Calculated properties

hexagonal Mn5Si3 | r2SCAN+DMFT at 600 K with a fixed double counting | T_vis of a 10 nm metal film from DMFT: 31 % | paramagnetic gap from the DMFT optics calculation: 0.0 eV | DMFT optical spectral weight below 0.5 eV relative to band theory: 106 % | DMFT absorption coefficient at 5000 nm: 24.5 per μm | DMFT-calculated reflectivity R at λ = 5000 nm: 82 % | flat-surface solar absorptivity calculated by DMFT: 47.5 %; vs experiment: band gap 0 eV (metallic, no gap)
Tb2Fe5Co12 in R-3m | r2SCAN+DMFT at 600 K with a fixed double counting (remark: 4f levels left out) | T_vis of a 10 nm metal film from DMFT: 20 % | paramagnetic gap from the DMFT optics calculation: 0.0 eV | DMFT optical spectral weight below 0.5 eV relative to band theory: 85 % | DMFT absorption coefficient at 5000 nm: 36.1 per μm | DMFT-calculated reflectivity R at λ = 5000 nm: 87 % | flat-surface solar absorptivity calculated by DMFT: 31.6 %
FePtO4 in Cmmm | PBEsol+DMFT at 600 K with no U on the anions | T_vis of a 10 nm metal film from DMFT: 47 % | DMFT optical spectral weight below 0.5 eV relative to band theory: 48 % | fraction of incident solar energy absorbed by the flat metal surface in DMFT: 69 % | DMFT absorption coefficient at 633 nm: 27.0 per μm | DMFT-calculated reflectivity R at λ = 633 nm: 33 % | PM-state gap in the DMFT optical-response calculation: 0.0 eV
Mn5Fe5Ga2 in C2/m | r2SCAN+DMFT at 600 K with a fixed double counting | T_vis of a 10 nm metal film from DMFT: 21 % | paramagnetic gap from the DMFT optics calculation: 0.0 eV | DMFT optical spectral weight below 0.5 eV relative to band theory: 59 % | DMFT absorption coefficient at 5000 nm: 28.1 per μm | DMFT-calculated reflectivity R at λ = 5000 nm: 84 % | flat-surface solar absorptivity calculated by DMFT: 35.3 %